Calculated properties

otherwise Cl-covered Ge(001)-2×1, reaction SiHCl3(g) → SiHCl2* + Cl* (dissociative adsorption) at the two atoms of one dimer (bare Ge and bare Ge), 2.56 nm² cell
functional: HSE06-D3(BJ)//r²SCAN+rVV10
remark: not checked against measurements
binding energy before reaction (negative if bound): -0.82 eV
reaction energy from separated reactants to product: -1.52 eV

hydroxylated α-cristobalite SiO$_2$(101) with 4.9 single silanols per nm², reaction O-SiMe3* + WF6 → O-WF5* + SiMe3F (inhibitor's displacement; following O-H* + SiMe3(NMe2) → O-SiMe3* + HNMe2; the grafted Si is bonded to one O of the surface), 1.63 nm² surface cell
functional: rev-vdW-DF2//r²SCAN+rVV10
remark: not checked against measurements
binding energy before reaction (negative if bound): -0.30 eV
E$_{rxn}$ (separated products vs. separated reactants): -0.19 eV
energy change from separated reactants to products still adsorbed on the surface: -0.61 eV
desorption energy E$_{des}$ (gaseous product): 0.42 eV

amorphous HfF$_4$ model, ligand transfer F* + Hhfac → hfac* + HF, which hands hfac to a top Hf atom (originally bonded to 6 F), 1.39 nm² surface cell
functional: r²SCAN+rVV10
remark: not checked against measurements; one site of one small amorphous model
initial-state adsorption energy E$_{ads}$ (negative values indicate binding): -1.53 eV
reaction energy with products still adsorbed, relative to the separated reactants: -0.01 eV
ΔE (separated reactants → separated products, most stable surface structure found): -0.64 eV

2×1-reconstructed Si(001), otherwise H-terminated, reaction GeCl4(g) → GeCl3* + Cl* (dissociative adsorption) at neighbouring atoms of two dimers in one row (bare Ge and bare Ge), 2.36 nm² surface cell
functional: rev-vdW-DF2//r²SCAN+rVV10
remark: not checked against measurements
binding energy before reaction (negative if bound): -0.38 eV
reaction energy from separated reactants to product: -2.63 eV

zinc-blende ZnS(110), with one H2S for each top Zn, a third of them split into SH and H, reaction S-H* + SiMe3(NMe2) → S-SiMe3* + HNMe2 (first ligand exchange), 1.22 nm² surface cell
functional: HSE06-D3(BJ)//r²SCAN+rVV10
remark: not checked against measurements; the reference surface relaxed to a lower form
binding energy before reaction (negative if bound): -0.53 eV
E$_{rxn}$ (separated products vs. separated reactants): 1.24 eV
reaction energy ΔE, separated reactants → separated products, at the most favorable site found: -0.59 eV
energy change from separated reactants to products still adsorbed on the surface: 0.76 eV
desorption energy E$_{des}$ (gaseous product): 0.48 eV

fluorinated α-Al$_2$O$_3$(0001) with 10.2 F/nm², ligand transfer F* + SiHCl(CH3)2 → Cl* + SiHF(CH3)2, which hands Cl to a top Al atom (originally bonded to 2 O and 2 F), 1.37 nm² surface cell
functional: ωB97M-V//r²SCAN+rVV10
remark: not checked against measurements; the starting site has a lower form
initial-state adsorption energy E$_{ads}$ (negative values indicate binding): -0.77 eV
reaction energy at infinite separation of both reactants and products: -0.21 eV
reaction energy with products still adsorbed, relative to the separated reactants: -0.89 eV
desorption energy of the product molecule: 0.68 eV

Cl-Si(100) surface (2×1, 1 Cl on each dimer atom), etch step (*Si)2(*SiCl)SiCl + HCl(g) → (*Si)(*SiCl)SiCl2 + *SiH (HCl breaking the Si-Si back bond; biaxially strained by +2%), 1.23 nm² surface cell
functional: RPBE//r²SCAN+rVV10
remark: not checked against measurements
binding energy of the reactant to the surface (negative if bound): 0.05 eV
product energy relative to the separated reactants: 0.80 eV

clean wurtzite ZnO(10$\bar{1}$0) surface, ligand transfer O* + SF4 → O-SF3* + F*, which hands F to a top Zn atom (originally bonded to 3 O), 1.34 nm² surface cell
functional: r²SCAN+rVV10
remark: not checked against measurements
initial-state adsorption energy E$_{ads}$ (negative values indicate binding): -1.49 eV
reaction energy relative to the separated reactants: -1.47 eV

hydroxylated monoclinic HfO2(-111), with 2.3 terminal OH and 2.3 bridging OH per nm², reaction O-H* + AlMe2(OiPr) → O-AlMe(OiPr)* + CH4 (first ligand exchange), 1.31 nm² supercell
functional: RPBE//r²SCAN+rVV10
remark: not checked against measurements
initial-state adsorption energy ΔE$_{ads}$ (negative if energetically favourable): -0.91 eV
energy of reaction ΔE$_r$ (reactants and products both separated): -2.65 eV
ΔE$_{rxn}$ (separated reactants → separated products, best site found): -2.88 eV
relative energy of the adsorbed product state before desorption (separated reactants = 0): -2.40 eV
desorption energy of the gaseous byproduct: -0.24 eV

fluorinated β-Ga2O3(010), with 11.6 F per nm², ligand transfer F* + HBr → Br* + HF, which hands Br to a top Ga atom (originally bonded to 3 F and 2 O), 1.37 nm² cell
functional: HSE06-D3(BJ)//r²SCAN+rVV10
remark: not checked against measurements; the surface is metastable, as it has a lower form
initial-state adsorption energy E$_{ads}$ (negative values indicate binding): -0.67 eV
reaction energy at infinite separation of both reactants and products: -0.79 eV
reaction energy with products still adsorbed, relative to the separated reactants: -1.68 eV
desorption energy of the product molecule: 0.89 eV

H-covered 4H-SiC(0001) with bilayer steps, apart from the reacting sites, reaction SiHCl3(g) → SiCl3* + H* (dissociative adsorption) at two neighbouring atoms of a step's edge (bare C and bare C), 2.62 nm² surface cell
functional: HSE06-D3(BJ)//r²SCAN+rVV10
remark: not checked against measurements
binding energy before reaction (negative if bound): -0.53 eV
reaction energy from separated reactants to product: -3.77 eV

β-Si$_3$N$_4$(0001) surface with 6.0 NH$_2$ groups and 6.0 NH groups per nm², etch step (*N)2(*NH)Si(OCH3) + HF(g) → (*N)2(*NH)SiF + CH3OH(g) (HF replacing OCH3), 1.50 nm² surface cell
functional: HSE06-D3(BJ)//r²SCAN+rVV10 with a CCSD(T) cluster correction
remark: not checked against measurements
binding energy of the reactant to the surface (negative if bound): -0.61 eV
energy of reaction for infinitely separated reactants and products: -0.42 eV
relative energy of the adsorbed product state (separated reactants = 0): -0.82 eV
desorption energy E$_{des}$ of the volatile product: 0.40 eV